Calculated properties

gaseous InMe(SiH3), name: methyl(silyl)indium by G0W0@ωB97X-D3(BJ)//ωB97X-D3(BJ) (remark: not checked against measurements) → binding energy of occupied level 7 (counted from the highest, with levels of like energy grouped) 13.9 eV, binding energy of occupied level 8 (counted from the highest, with levels of like energy grouped) 17.5 eV, binding energy of occupied level 9 (counted from the highest, with levels of like energy grouped) 21.6 eV, binding energy of occupied level 10 (counted from the highest, with levels of like energy grouped) 24.1 eV, binding energy of occupied level 11 (counted from the highest, with levels of like energy grouped) 24.4 eV
amorphous ternary oxide containing indium and gallium in a mole ratio of 1 to 1, O atom (neighbours In at 2.06 Å (which has 5 O), In at 2.11 Å (5 O), In at 2.14 Å (6 O)), defect-free quenched configuration #8, spectral broadening 1 eV, measured ZnO peak used as the energy calibration standard by r2SCAN with a full core hole (remark: not checked against measurements; a learned potential made the glass) → peak cross-section of the O K-edge absorption (1st of 3 peaks) 1.08 Mb, peak cross-section of the O K-edge absorption (2nd of 3 peaks) 0.63 Mb, peak cross-section of the O K-edge absorption (3rd of 3 peaks) 0.75 Mb
GeO₂ in non-crystalline form, one Ar atom, at one cell's bottleneck, in a ring of 7 Ge and 7 O atoms, centred 2.36 Å from the nearest atom of the undisturbed glass, closest contact Ar to O 2.77 Å, at the transition state by r2SCAN+rVV10 (remark: a learned potential made the glass) → Bader charge of Ar -0.01 e, largest displacement of an atom of the glass 0.53 Å, strain energy of the glass 0.35 eV
gas-phase protolysis WH2Cp2 + CH3CH2OH → WH2(CH3CH2O)Cp + CpH by transition-state theory with Eckart tunneling on ωB97M-V//ωB97X-D3(BJ) (remark: this method missed its lab check on rates; part of the path wasn't followed, so the barrier may be higher) → log10 of the reaction probability per collision (100 °C, high-pressure limit) -26.7, log10 of the reaction probability per collision (200 °C, high-pressure limit) -22.4, log10 of the reaction probability per collision (300 °C, high-pressure limit) -19.5, log10 of the reaction probability per collision (400 °C, high-pressure limit) -17.5
amorphous ternary oxide containing indium and zinc in a mole ratio of 5 to 1, O atom (neighbours In at 2.10 Å (which has 5 O), In at 2.11 Å (5 O), In at 2.14 Å (5 O); 1.68 Å from the defect) at an O vacancy (charge +2; the missing O was bonded to 3 In and 1 Zn; nearest metals In at 2.2 Å, In at 2.3 Å, Zn at 2.7 Å, In at 2.7 Å and In at 3.4 Å), broadening = 1 eV, energy calibrated to expt. ZnO peak by r2SCAN with a full core hole (remark: such values missed their lab check; a learned potential made the glass) → onset of the O K-edge absorption (where the cross-section reaches 0.25 Mb) 531.33 eV, centroid of the O K-edge absorption (over 528 to 548 eV) 538.28 eV, peak energy of the O K-edge absorption (1st of 3 peaks) 532.8 eV, peak energy of the O K-edge absorption (2nd of 3 peaks) 535.8 eV, peak energy of the O K-edge absorption (3rd of 3 peaks) 546.7 eV
amorphous phase of In-Ga-Zn-O with 2:3:1 cation stoichiometry, O atom (bonded to 2 In and 2 Ga at 1.84 to 2.30 Å), non-defective cell, melt-quench realization 8 by r2SCAN with semicore states (remark: such values missed their lab check; a learned potential made the glass; the sign means little, as η is near 1) → quadrupole coupling C_Q of ¹⁷O 3.36 MHz
Si diffusion along the (11-21)[1-100] symmetric tilt grain boundary in hcp Ru by RPBE (remark: the same calculation in r2SCAN missed its lab check) → migration barrier of the pair of substitutional Si and a vacancy on Ru sites (along [1-100]) 1.27 eV, migration barrier of the pair of substitutional Si and a vacancy on Ru sites (along [11-2-6]) 1.33 eV
arsenic vacancy near the HfO₂/GaAs(110) interface, IF 1, upper (110) GaAs face against HfO₂, depth 0.9 Å in GaAs, NN: 3 Ga, 1 Hf by HSE06 hybrid DFT (remark: one site in one model; the defect moves or rebonds away from this site) → net spin moment (charge state -3) 0.00 μB, shortest distance across the vacancy, Ga-Ga (charge state -3) 2.52 Å
a 5-layer stack of WS2 in AbA CaC BcB CaC AbA stacking, sites lettered from the bottom, anions in capitals by rev-vdW-DF2 (remark: not checked against measurements; this method probably binds layers somewhat too strongly) → interlayer binding energy (per interface) 22.54 meV/Å²
pristine 4H-SiC(112̄0) slab after HBr adsorption at 0.9 per nm², reaction HBr(g) → HBr(surface, split or whole), 1.07 nm² slab cell by RPBE//r2SCAN+rVV10 (remark: r2SCAN+rVV10 missed its lab check on metals) → mean reaction energy (from zero up to this coverage) -2.71 eV
monoclinic HfO₂(1̄11), starting from the bare surface, with 2 Cl put in place of O at 0.8 per nm², recoil ejection of HfCl2 from the surface, collective kick of the HfCl₂ unit (shared ligands in) along the surface normal, outward, 5 Hf–O and 3 Cl–Hf bonds to the surface, Hf at −1.77 Å relative to the highest atom, 1.31 nm² cell, 0 K by RPBE on r2SCAN geometries (remark: not checked against measurements) → frozen-atom removal energy (to take neutral HfCl2 far away with every atom frozen) 16.59 eV
a-InGaZnO₄ terminated by OH at an areal density of 6.9 nm⁻², band of the scissor of SiH2 bonded to N and O (one mode per cell) at the reacting site before the step O-H* + O-SiH2(NHtBu)* → (O)2SiH2* + tBuNH2 (earlier: SiH2(NHtBu)2 binds at O-H and loses NHtBu as tBuNH2), 1.2 nm² per periodic cell by DFT (PBEsol) (remark: not checked against measurements; one small patch, and a learned potential made the glass; rough, from few k-points) → infrared intensity (per cell, summed over both in-plane directions) 140 km/mol
normal-density SiO₂ continuous random network generated by bond switching, one HCl molecule, most stable site in a single supercell, center 3.19 Å from the nearest unperturbed host atom, shortest guest–host distance d(H–O) = 1.95 Å, static by r2SCAN+rVV10 (remark: the glass is a bond-switching model) → harmonic wavenumber of the guest with the glass held still (highest mode) 2760 cm-1, harmonic wavenumber of the guest with the glass held still (2nd highest mode) 430 cm-1, harmonic wavenumber of the guest with the glass held still (3rd highest mode) 370 cm-1, harmonic wavenumber of the guest with the glass held still (4th highest mode) 110 cm-1, harmonic wavenumber of the guest with the glass held still (5th highest mode) 60 cm-1, harmonic wavenumber of the guest with the glass held still (6th highest mode) 30 cm-1
amorphous Al₂O₃/amorphous InGa₃Zn₂O₈ heterostructure, O atom (bonded to 1 Al at 1.74 Å, 1 Zn at 1.97 Å and 1 In at 2.18 Å; 3.1 Å from the defect's centre; 2.0 Å into the amorphous InGa3Zn2O8 from the interface) at an O vacancy with added S (charge 0; 0.6 Å into the amorphous Al2O3 from the interface) in a stack by PBEsol ΔSCF on HSE06 geometries (remark: atoms' shifts narrowly missed their lab check; one small model of the interface; includes a wider rearrangement of the stack) → core-level O 1s binding-energy shift (relative to the mean line inside the amorphous InGa3Zn2O8 without the defect) -0.37 eV, initial-state part of the O 1s shift (relative to the mean line inside the amorphous InGa3Zn2O8 without the defect) -0.51 eV, final-state (screening) part of the O 1s shift (relative to the mean line inside the amorphous InGa3Zn2O8 without the defect) 0.14 eV
diamond-cubic germanium, Bi–vacancy pair (BiGe–VGe), at the measured lattice, charge 0, spin 1/2, about Cs symmetry, nucleus: Ge with 3 Ge at 2.46 to 2.49 Å, 3.59 Å from the atom with the most spin by HSE06 hybrid DFT (remark: probably depends on the cell's size; sensitive to the k-mesh) → net spin on the atom (in its Voronoi cell) -0.034 electrons, net s spin on the atom (in its PAW sphere) -0.003 electrons, net p spin on the atom (in its PAW sphere) -0.019 electrons, net d spin on the atom (in its PAW sphere) 0.002 electrons
C_O with added F near the a-Al₂O₃/a-InGaZnO₄ interface, 1.2 Å into the a-InGaZnO₄ from interface 1 by r2SCAN meta-GGA (remark: one site in one model; includes a wider rearrangement of the stack; an unsure charge correction; its depth differs with its charge; not checked against measurements) → binding energy (positive if bound) relative to a free F atom (Fermi level at the VBM of amorphous InGaZnO4) 3.31 eV, binding energy (positive if bound) relative to a free F atom (Fermi level at mid-gap of amorphous InGaZnO4) 4.06 eV, binding energy (positive if bound) relative to a free F atom (Fermi level at the CBM of amorphous InGaZnO4) 4.82 eV
vacancy-compensated Er-doped Hf₀.₅Zr₀.₅O₂ in the antipolar Pbca structure, 6.25% Er on cation sites, 1.56% V_O on O sites, on a (001) polar-phase template at 0% epitaxial strain, in its own energetically favored orientation, one Hf₁₅Zr₁₅Er₂O₆₃ quasirandom configuration by r2SCAN meta-GGA (remark: not checked against measurements) → shortest edge of the pseudocubic cell 5.065 Å, middle edge of the pseudocubic cell 5.094 Å, longest edge of the pseudocubic cell 5.277 Å
clean Cu₂O(111) slab, C atom (in C11H19O2; bonded to O and 2 C; one of 2 alike) of reacted 2,2,6,6-tetramethyl-3,5-heptanedione (enol) (split into C11H19O2 (on Cu) and H (on O)), surface coverage 0.81 nm⁻² by r2SCAN ΔSCF on r2SCAN+rVV10 geometries (remark: its lab check passed, but had no case like this; another termination may be more stable; the surface is metastable, as it has a lower form; includes a rearrangement of the slab; other products may be lower; less sure, as electrons probably drifted into a level that the hole pulls down) → core-level C 1s binding energy (from the vacuum level of the adsorbate-free surface, calibrated to one measured line) 291.61 eV
bare θ-TaN(0001), ending in Ta, C atom (in C3H7O; bonded to 3 H and C; one of 2 alike) of reacted iPrOH (split into C3H7O (on Ta) and H (on Ta)), surface coverage 1.12 nm⁻² by r2SCAN ΔSCF on r2SCAN+rVV10 geometries (remark: its lab check passed, but had no case like this; the surface is metastable, as it has a lower form; other products may be lower) → core-level C 1s binding energy (from the Fermi level, calibrated to one measured line) 284.80 eV
SiO₂-on-silicon system with (111) substrate orientation, O atom (bonded to 2 Si at 1.59 to 1.68 Å with an angle of 148°; 1.6 Å from the defect's centre; 2.0 Å into the amorphous SiO2 from the interface) at a Si dangling bond (backed by two O and one Si) (charge +1; 1.2 Å into the amorphous SiO2 from the interface) in a stack by HSE06 ΔSCF (remark: atoms' shifts narrowly missed their lab check; one small model of the interface) → core-level O 1s binding-energy shift (relative to the mean line inside the amorphous SiO2 without the defect) 0.70 eV
sublimation 1/4 K4(OSiMe3)4(s) → KC3H9OSi(g), molecular crystal, sp. gr. F4̄3c, Z(primitive) = 2 by rev-vdW-DF2 (remark: this method missed its lab check on differences between like compounds; this functional's sublimation energies depend on the pseudopotentials) → static sublimation energy (no vibrations) 186.6 kJ/mol, sublimation enthalpy at 298 K 181.1 kJ/mol
Sn_Ga with added F near the a-HfO₂/a-InGaZnO₄ interface, 1.1 Å into the a-InGaZnO₄ from interface 1 by TASK (remark: one site in one model; a metastable level in HSE06; the glass itself may hold the carrier; includes a wider rearrangement of the stack; the same calculation in HSE06 missed its lab check) → transition level above valence band of amorphous InGaZnO4 (+1/0) 0.65 eV
Hf single atom + 2 V_Se2 (adjacent columns) in free-standing 1H-MoSe₂ monolayer by RPBE on r2SCAN+rVV10 geometries (remark: the same calculation in r2SCAN+rVV10 missed its lab check; at its deepest site the atom has taken the place of one Mo, which it pushed off) → binding energy (at its deepest site, against the free atom, positive if bound) 5.98 eV, energy relative to an adatom on the pristine sheet (at its deepest site) -4.50 eV
gaseous Fe(CO)3(N2), name: tricarbonyl(dinitrogen)iron by G0W0@ωB97X-D3(BJ)//ωB97X-D3(BJ) (remark: not checked against measurements) → binding energy of occupied level 7 (counted from the highest, with levels of like energy grouped) 14.5 eV, binding energy of occupied level 8 (counted from the highest, with levels of like energy grouped) 14.6 eV, binding energy of occupied level 9 (counted from the highest, with levels of like energy grouped) 15.6 eV, binding energy of occupied level 10 (counted from the highest, with levels of like energy grouped) 15.9 eV, binding energy of occupied level 11 (counted from the highest, with levels of like energy grouped) 16.8 eV, binding energy of occupied level 12 (counted from the highest, with levels of like energy grouped) 17.4 eV